## tetragonal NaAgGa2Te4 (I-4)
GGA-PBEsol results
remark: doubtful: the cell and its end members may not have kept one structure
energy relative to the composition-weighted average of AgGaTe2 and NaGaTe2 in their I-42d forms: 28.51 meV/atom